Simulation summary

At the SevenNet-l3i5 (machine-learned potential) level, GaSbSeTe2 (R3m, No. 160) (remark: doubtful: it includes the strain energy of another functional's geometry) shows an enthalpy of formation of -0.20 eV atom⁻¹.
At the MACE-MPA-0+D3(BJ) (machine-learned potential) level, lithium scandium oxide (LiScO2) (I4_1/amd, No. 141) shows an enthalpy of formation of -3.24 eV atom⁻¹.
At the revPBE level, PdAuSn8 (C222) (remark: doubtful: it includes the strain energy of another functional's geometry) shows an enthalpy of formation of -0.12 eV atom⁻¹.
According to PBE, Cs2MnAs2 (Cmcm) has an enthalpy of formation of -0.32 eV atom⁻¹.